Simulation summary

With PBEsol on rescaled r2SCAN geometries, we obtain for a free-standing 0.89 nm thick (111) film of Ir in Fm-3m (4 atomic layers) a density of states at the Fermi level of 0.952 states/(eV atom).
Calculations on randomly placed B atoms on Si sites in MoSi2 in I4/mmm (3.2 per 100 lattice sites, or 5% of the Si sites) with PBEsol yield a density of states at the Fermi level of 0.13 states/(eV atom).
Calculations on nitrogen atoms inserted at random interstitial positions in NiSi in Pnma (6.2 per 100 lattice sites) with LDA on PBEsol geometries (remark: a cell changed shape, which a film might not allow) yield a density of states at the Fermi level of 0.32 states/(eV atom).
With RPBE on rescaled r2SCAN geometries, we obtain for a freestanding (111) thin film (t = 1.24 nm) of TiSi2 in Fddd (with a the shortest axis and c the longest, 20 atomic layers, both faces Si-terminated and cut 0.28 Å above the next Si layer) (remark: partly reconstructed from the ideal cut) a density of states at the Fermi level of 0.487 states/(eV atom).
Calculations on Cl randomly substituted for Rh in RhAl in Pm-3m (6.1 per 100 lattice sites, or 12% of the Rh sites) with r2SCAN on PBEsol geometries (remark: many defects may have changed form on relaxing) yield a density of states at the Fermi level of 0.24 states/(eV atom).
With PBEsol, we obtain for randomly placed Si atoms on Co sites in CoSi2 in Fm-3m (12.1 per 100 lattice sites, or 36% of the Co sites) (remark: a cell changed shape, which a film might not allow) a density of states at the Fermi level of 0.29 states/(eV atom).
Calculations on a free-standing 1.76 nm thick (111) film of Rh in Fm-3m (8 atomic layers, with 8 H atoms/nm² adsorbed in an ordered layer on the top face) with RPBE on rescaled r2SCAN geometries (remark: functionals differ widely on its moments) yield a density of states at the Fermi level (per atom of the conductor) of 1.56 states/(eV atom).
Calculations on a freestanding (110) thin film (t = 0.57 nm) of CuAl2 in I4/mcm (5 atomic layers, both faces Al-terminated and cut 1.35 Å above the next Al layer, with 4.9 H atoms/nm² adsorbed in an ordered layer on the top face) with PBEsol on rescaled r2SCAN geometries yield a density of states at the Fermi level (per atom of the conductor) of 0.502 states/(eV atom).
Calculations on a free-standing 0.63 nm thick (110) film of RuAl in Pm-3m (3 atomic layers, with 7.9 H atoms/nm² adsorbed in an ordered layer on the top face) with RPBE on rescaled r2SCAN geometries (remark: functionals differ widely on its moments) yield a density of states at the Fermi level (per atom of the conductor) of 1.01 states/(eV atom).
Calculations on a freestanding (110) thin film (t = 1.17 nm) of Ta in Im-3m (5 atomic layers, with 6.5 N atoms/nm² adsorbed in an ordered layer on the top face) with PBEsol + non-self-consistent spin-orbit coupling on rescaled r2SCAN geometries yield a density of states at the Fermi level (per atom of the conductor) of 1.28 states/(eV atom).
Calculations on a free-standing 0.75 nm thick (100) film of IrAl in Pm-3m (5 atomic layers, both faces Al-terminated) with PBEsol on rescaled r2SCAN geometries yield a density of states at the Fermi level of 0.457 states/(eV atom).
With PBEsol on rescaled r2SCAN geometries, we obtain for a free-standing 4.04 nm thick (110) film of W in Im-3m (18 atomic layers) a density of states at the Fermi level of 0.510 states/(eV atom).
With LDA on PBEsol geometries, we obtain for nitrogen atoms inserted at random interstitial positions in Mo in Im-3m (6.0 per 100 lattice sites) a density of states at the Fermi level of 0.68 states/(eV atom).
Calculations on a freestanding (10-10) thin film (t = 2.35 nm) of Ru in P6_3/mmc (20 atomic layers, both faces Ru-terminated and cut 0.78 Å above the next layer) with r2SCAN (remark: magnetic here, unlike the bulk, perhaps spuriously; functionals differ widely on its moments) yield a density of states at the Fermi level of 0.831 states/(eV atom).
Calculations on amorphous IrSi (a-IrSi) (melt-quenched) with LDA on PBEsol geometries (remark: a learned potential made the glass) yield a density of states at the Fermi level of 0.29 states/(eV atom) and an energy above the Pnma crystal of 0.259 eV/atom.
Calculations on a freestanding (111) thin film (t = 0.62 nm) of Cu in Fm-3m (3 atomic layers, with 9 H atoms/nm² adsorbed in an ordered layer on the top face) with PBEsol on rescaled r2SCAN geometries yield a density of states at the Fermi level (per atom of the conductor) of 0.251 states/(eV atom).